DFT results

Formula	System	Theory	Remark	¹¹⁵In nuclear quadrupole coupling constant (C_Q) [MHz]
amorphous In-Zn mixed oxide with a molar In-to-Zn ratio of 5:1	In atom (bonded to 6 O at 2.10 to 2.33 Å), quenched structure 7, no defects	r2SCAN with semicore states	such values missed their lab check, which had only other elements; a learned potential made the glass	-184